First-principles data

formula & space group & case & functional & total spin population on the Ga atoms [electrons] & total spin population on the Li atoms [electrons] & total spin population on the Mn atoms [electrons] & total spin population on the N atoms [electrons] \\
\hline
wurtzite GaN & P63mc & Mn on Ga's site next to interstitial Li, charge 0, spin 5/2, about Cs symmetry & r²SCAN on HSE06 geometries & 0.13 & 0.04 & 4.44 & 0.40 \\